DFT results

Compound	Space group	Case	lab value	Functional	Remark	Result
monoclinic SrGeSe2(010)	P21/c	-	-	r2SCAN+rVV10	-	ionization potential 4.37 eV
triclinic KFeAs2O7	P-1	-	-	r2SCAN+rVV10	-	largest atomic moment 3.97 μB; magnetisation 0.00 T; lead of parallel spins over the best other order -15 meV per magnetic atom
CaZn4O5	Cmc21	(110) surface	-	r2SCAN+rVV10	-	semilocal electron affinity 3.53 eV; semilocal ionisation energy 5.25 eV
roquesite (CuInS2)	-	-	density 4.75 g/cm³ (chalcopyrite)	r2SCAN meta-GGA	-	density 4.75 g/cm³; energy above competing phases -43 meV/atom; cohesive energy 3.68 eV/atom
cubic Eu3HgO(100)	Pm-3m	-	-	r2SCAN meta-GGA	on the Eu2O side of (100), N next to Eu, H to O	barrier to splitting adsorbed NH3 in r2SCAN 0.80 eV; barrier to splitting gaseous NH3 in r2SCAN 0.24 eV; energy of NH3's fragments side by side in r2SCAN 0.18 eV; transition-state energy for splitting NH3 in r2SCAN 0.244 eV
Ca2RhZn3	R-3m	-	-	r2SCAN+rVV10	-	shear modulus 35 GPa; Young's modulus 90 GPa
orthorhombic NaSn(HPO4)F	Pnma	-	-	r2SCAN+rVV10	-	formation energy -2.16 eV per atom
trigonal TiMnAs2(20-21)	P-3m1	-	-	r2SCAN meta-GGA	-	work function 4.23 eV
monoclinic Zr3Ga3Al	C2/m	-	-	r2SCAN+rVV10	-	shear modulus 79 GPa; Young's modulus 195 GPa
tetragonal Ag7CuMg16Al8Te32	I-42m	-	-	HSEsol	-	net magnetic moment 0.00 μB per atom
hexagonal MgNi6Ga6	P6/mmm	-	-	r2SCAN meta-GGA	the magnetic order is undecided	largest atomic moment 0.13 μB; magnetisation 0.05 T; size of the spin polarisation at Fermi level 22 %; lead of parallel spins over the best other order 1 meV per magnetic atom
trigonal KIr2O6	P-31m	-	-	r2SCAN meta-GGA	-	formation energy -0.99 eV per atom
rock salt HfC	-	NM calculation	HfC (cubic, Fm-3m): cohesive energy 8.05 eV per atom (atomization energy from thermochemical data at 298 K); HfC (fcc, Fm-3m): density 12.67 g/cm³	r2SCAN meta-GGA	-	density 12.66 g/cm³; cohesive energy 8.12 eV/atom; states at Fermi level 0.114 per eV per atom
LaFeTeO6	P-31c	(10-13) surface	-	r2SCAN meta-GGA	perhaps lowered by a distortion	surface energy 1.10 J/m²
rhombohedral Ga3O3N(02-21)	R-3m	-	-	r2SCAN meta-GGA	-	surface energy 1.66 J/m²
monoclinic Mo2As3P	Cm	-	-	r2SCAN meta-GGA	-	formation energy -0.33 eV per atom
tetragonal Pt4SeS3	P-4m2	-	-	HSE06 hybrid DFT	-	formation energy -0.58 eV per atom
pucherite (BiVO4)	-	-	-	r2SCAN meta-GGA	-	electronic permittivity by r2SCAN 5.64
hexagonal SmAuCd	P-62m	-	-	r2SCAN meta-GGA	-	formation energy -0.74 eV per atom
ZrRhCu	Pnma	-	-	r2SCAN meta-GGA	-	formation energy -0.53 eV per atom
cubic Co17Ge7O32	P-43m	-	-	HSE06 hybrid DFT	-	formation energy -1.58 eV per atom
orthorhombic BaNi2Zn	Pmma	-	-	r2SCAN meta-GGA	-	net magnetic moment 0.00 μB per atom
tetragonal Ta5As4	I4/m	-	-	r2SCAN+rVV10	-	elongation of the equilibrium shape 1.49; flatness of the equilibrium shape 1; share of the equilibrium shape on its main form of face 59 %; mean surface energy of the equilibrium shape 1.557 J/m²; formation energy of a 5 nm particle -0.365 eV per atom; sphericity of the equilibrium shape 0.88
monoclinic CsAg2BiS3	P21/c	-	-	DD-r2SCANH with spin-orbit coupling	-	excess of the least direct gap over the band gap by DD-r2SCANH 0.09 eV